{"formula": "Ag2CoAl3", "sg": "P3m1, No. 156", "xc": "EAM (force field)", "remark": "doubtful: it relaxed to a cell whose proportions differ from the given one's by over 8%", "bulk modulus B_0 [GPa]": 109}
{"formula": "Fe3Al2", "sg": "Fdd2", "case": "-1.6% biaxial strain in the (010) plane", "xc": "PBEsol+DMFT", "largest local d moment surviving at long times in the paramagnet [μB]": 1.176, "max. instantaneous d moment [μB]": 2.035, "quasiparticle mass renormalisation": 2.629}